Computed values

Q: What does ωB97X-D3(BJ) give for gaseous SiCl(NHMe)⁻ (doublet, anion of: chloro(methylamido)silicon)?
A: The Si–Cl distance is 2.309 angstrom, the Si–N distance is 1.787 angstrom and the θ_Cl-Si-N is 98 °.

Task: estimate the ωB97X-D3(BJ) result for the first-order saddle point on the gas-phase ligand-exchange pathway from MoCl$_4$ + SiH$_2$I$_2$ to MoCl$_3$I + SiH$_2$ClI (triplet path).
Answer: r_Si–Cl (forming bond) 2.30 angstrom and MBO(Si···Cl) for the bond being formed 0.70